DFT results

| formula | space group | case | method | holes' deformation potential [eV] |
|---|---|---|---|---|
| ZnGaAlGeN4 | I-4 | temperature: 600, bands: hse06, carriers: holes, doping: 21 | strained cells' levels (r2SCAN, without spin-orbit coupling) | 1.3 |
| Ba2ZnN2 | I4/mmm | temperature: 600, bands: hse06, carriers: holes, doping: 19 | strained cells' levels (r2SCAN, without spin-orbit coupling) | 1.5 |
| Bi2Nb3Te5 | R3m | - | strained cells' levels (r2SCAN, without spin-orbit coupling) | 0.7 |
| Te5Se | P2/c | temperature: 300, bands: hse06, carriers: holes, doping: 19 | strained cells' levels (r2SCAN, without spin-orbit coupling) | 1.2 |
| SiC4 | Pn-3m | temperature: 900, bands: hse06, carriers: holes, doping: 19 | strained cells' levels (r2SCAN, without spin-orbit coupling) | 2.4 |
| CaSnN2 | Fd-3m | temperature: 600, bands: hse06, carriers: holes, doping: 19 | strained cells' levels (r2SCAN, without spin-orbit coupling) | 2.5 |
| digallium pentatelluride | I4/m | temperature: 600, bands: hse06, carriers: holes, doping: 19 | strained cells' levels (r2SCAN, without spin-orbit coupling) | 1.8 |
| Sc5Pt2Au3Sn3Bi2 | Imm2 | temperature: 300, bands: hse06, carriers: holes, doping: 19 | strained cells' levels (r2SCAN, without spin-orbit coupling) | 2.2 |
| KMgBi | P4/nmm | temperature: 900, bands: hse06, carriers: holes, doping: 19 | strained cells' levels (r2SCAN, without spin-orbit coupling) | 2.7 |
| AgCuSiTe3 | Cc | temperature: 600, bands: hse06, carriers: holes, doping: 19 | strained cells' levels (r2SCAN, without spin-orbit coupling) | 2.5 |
| LiNbTcBi | F-43m | temperature: 300, bands: hse06, carriers: holes, doping: 19 | strained cells' levels (r2SCAN, without spin-orbit coupling) | 0.9 |
| Ag2ScInTe4 | I-42m | temperature: 300, bands: hse06, carriers: holes, doping: 19 | strained cells' levels (r2SCAN, without spin-orbit coupling) | 1.3 |
| In4S3 | Pnnm | temperature: 900, bands: hse06, carriers: holes, doping: 19 | strained cells' levels (r2SCAN, without spin-orbit coupling) | 2.6 |
| In2GeS | I-42d | temperature: 900, bands: hse06, carriers: holes, doping: 19 | strained cells' levels (r2SCAN, without spin-orbit coupling) | 0.9 |
| SnTe | Pnma | temperature: 300, bands: hse06, carriers: holes, doping: 19 | strained cells' levels (r2SCAN, without spin-orbit coupling) | 3.1 |
| CdTe3 | Cc | temperature: 600, bands: hse06, carriers: holes, doping: 19 | strained cells' levels (r2SCAN, without spin-orbit coupling) | 1.3 |
| SnGeTe2 | R3m | temperature: 600, bands: hse06, carriers: holes, doping: 19 | strained cells' levels (r2SCAN, without spin-orbit coupling) | 3.2 |
| CuTeSeBr | P21/c | temperature: 600, bands: hse06, carriers: holes, doping: 19 | strained cells' levels (r2SCAN, without spin-orbit coupling) | 1.3 |
| AuAlGeSe4 | I-4 | temperature: 600, bands: hse06, carriers: holes, doping: 19 | strained cells' levels (r2SCAN, without spin-orbit coupling) | 1.3 |
| bismuth copper oxyselenide | P4/nmm | - | strained cells' levels (r2SCAN, without spin-orbit coupling) | 1.3 |
| chalcopyrite copper gallium telluride | - | - | strained cells' levels (r2SCAN, without spin-orbit coupling) | 2.4 |
| BiThNSe2 | P4/nmm | temperature: 600, bands: hse06, carriers: holes, doping: 19 | strained cells' levels (r2SCAN, without spin-orbit coupling) | 1.5 |
| K2GaAlSn4 | Cc | temperature: 600, bands: hse06, carriers: holes, doping: 19 | strained cells' levels (r2SCAN, without spin-orbit coupling) | 2.9 |
| Sn5TeS4 | Cmc21 | - | strained cells' levels (r2SCAN, without spin-orbit coupling) | 1.5 |
| AgCu3O2 | I4132 | temperature: 600, bands: hse06, carriers: holes, doping: 19 | strained cells' levels (r2SCAN, without spin-orbit coupling) | 3.4 |
| TlCu3S2 | P-3m1 | temperature: 900, bands: hse06, carriers: holes, doping: 19 | strained cells' levels (r2SCAN, without spin-orbit coupling) | 0.7 |
| Cs2NiO4 | Pnma | temperature: 600, bands: hse06, carriers: holes, doping: 19 | strained cells' levels (r2SCAN, without spin-orbit coupling) | 0.6 |
| AgCu2TaSe4 | P-42m | temperature: 600, bands: hse06, carriers: holes, doping: 19 | strained cells' levels (r2SCAN, without spin-orbit coupling) | 0.9 |
| Sr6Sn2NH | Fm-3m | temperature: 600, bands: hse06, carriers: holes, doping: 19 | strained cells' levels (r2SCAN, without spin-orbit coupling) | 3.5 |
| sulvanite-type copper tantalum telluride | - | temperature: 600, bands: hse06, carriers: holes, doping: 19 | strained cells' levels (r2SCAN, without spin-orbit coupling) | 1.0 |
| tetragonal indium sulfide | - | temperature: 900, bands: hse06, carriers: holes, doping: 19 | strained cells' levels (r2SCAN, without spin-orbit coupling) | 2.0 |
| ZrCoBi | F-43m | - | strained cells' levels (r2SCAN, without spin-orbit coupling) | 1.4 |